Computed values

[r²SCAN] Pb4STe3 (space group R-3m), +1.5% biaxial strain in the (0001) plane (remark: doubtful): direction-averaged hole mass mh (harmonic mean) = 0.175 m_0